| Crystal | Symmetry | Case | Method | Remark | Surface formation energy [J/m^2] |
|---|---|---|---|---|---|
| Ti2WMoC4 (titanium tungsten molybdenum carbide) | R3m, #160 | (11-20) surface, 4.6 Å film | GGA-PBEsol | - | 3.35 |
| Ir5Co | P-62m | (10-10) surface, 16.1 Å film | rMS-RPBEl | not the ground state; doubtful: it includes the strain energy of another functional's geometry | 3.14 |